With optB88-vdW//rev-vdW-DF2, we obtain for dissociation of adsorbed RhCl(CO)2 into Rh(CO)2* and Cl* on the Al/Rh-terminated (110) surface of RhAl at a Cl precoverage of 5.9 nm⁻² (supercell area of 1.01 nm²) (remark: the same calculation in rev-vdW-DF2 missed its lab check on clean surfaces' barriers; the saddle has no imaginary mode on a rigid slab) an apparent activation energy relative to the gas-phase reactant of -2.18 eV. With r2SCAN+rVV10//rev-vdW-DF2, we obtain for Si3H8* → SiH3SiHSiH3* + H* on O-precovered, Si-terminated Mo3Si(110) (17.0 O/nm²) (supercell area of 1.35 nm²) (remark: the same calculation in rev-vdW-DF2 missed its lab check on clean surfaces' barriers; the layer has a lower arrangement that the search missed; the saddle has no imaginary mode on a rigid slab; the surface itself rearranges; counts from the reactant's rearranged layer; the top may be too high, as its layer is in a higher form than the reactant's; the search may have missed a lower arrangement of the layer; may include a further rebuilding of the surface) an apparent activation energy relative to the gas-phase reactant of 0.69 eV. With RPBE//rev-vdW-DF2, we obtain for SiH2Cl2* → SiHCl2* + H* on Ta-precovered, Si-terminated TaSi2(10-12) (17.7 Ta/nm²) (supercell area of 1.53 nm²) (remark: the layer has a lower arrangement that the search missed; the barrier may be far too high, as the path may not begin at the reactant's lowest pose; the saddle is mainly another motion than the bond's breaking; further bonds break past the saddle) an apparent activation energy relative to the gas-phase reactant of 0.07 eV. Calculations on H2O2* dissociation to OOH* + H* on C6H6/Mo(110) with 1.7 C6H6 species/nm² (supercell area of 1.75 nm²) with r2SCAN+rVV10//rev-vdW-DF2 (remark: the same calculation in rev-vdW-DF2 missed its lab check on clean surfaces' barriers; only an estimate, as no saddle converged; a reactant or product has no intact minimum) yield an apparent activation energy relative to the gas-phase reactant of -0.72 eV.